First-principles data

According to r²SCAN, ZnSe in Fm-3m has a magnetization M of 0.00 μB per atom.

At the r2SCAN+rVV10 level, MnBr2 in No. 164 shows a magnetization M of 0.00 μB per atom.

At the r²SCAN level, Np3Si5 in P-62m shows a magnetization M of 0.00 μB per atom.

At the r²SCAN level, ZrVGe in I4/mmm shows a magnetization M of 0.00 μB per atom.

According to r2SCAN+rVV10, ordered Ga0.8Al0.2Sb in No. 160 has a magnetization M of 0.00 μB per atom.

At the r2SCAN+rVV10 level, Pt2NaSe3 in No. 186 shows a magnetization M of 0.00 μB per atom.

According to r²SCAN, Hf27Zr26RuN54 in P-1 has a magnetization M of 0.00 μB per atom.

According to HSEsol, MgCd7Al8Sb8Te8 in P1 has a magnetization M of 0.00 μB per atom.

At the r²SCAN level, Dy5Ge3C in P63/mcm (remark: 4f moments left out) shows a magnetization M of 0.00 μB per atom.

At the r2SCAN+rVV10 level, K2B2S7 in No. 15 shows a magnetization M of 0.00 μB per atom.

At the r2SCAN+U level, CuCa5O6 in No. 12 shows a magnetization M of 0.00 μB per atom.

At the r²SCAN level, CsAlTe3 in P21/c shows a magnetization M of 0.00 μB per atom.

At the r2SCAN+rVV10 level, In2ScS4 in No. 74 shows a magnetization M of 0.00 μB per atom.

According to r²SCAN, Zn15Cd2La2 in No. 166 has a magnetization M of 0.00 μB per atom.

According to r2SCAN+rVV10, Sn2TiS4 in No. 55 has a magnetization M of 0.00 μB per atom.

At the HSE level, NaBC4N4 in No. 227 shows a magnetization M of 0.00 μB per atom.

According to r²SCAN, OsTa8 in No. 139 has a magnetization M of 0.00 μB per atom.

According to r2SCAN+rVV10, GaS2H in No. 29 has a magnetization M of 0.00 μB per atom.

At the HSE level, Zr2Pr2O7 pyrochlore (remark: 4f moments left out) shows a magnetization M of 0.00 μB per atom.

According to r2SCAN+rVV10, Ta4SiTe4 in No. 55 has a magnetization M of 0.00 μB per atom.

According to r²SCAN, Th2Ge in No. 140 has a magnetization M of 0.00 μB per atom.

At the r²SCAN level, TlCo2Th2 in No. 65 shows a magnetization M of 0.00 μB per atom.

According to r²SCAN, SrSiO3 in No. 19 has a magnetization M of 0.00 μB per atom.

According to r2SCAN+rVV10, InAsTe3 in No. 11 has a magnetization M of 0.00 μB per atom.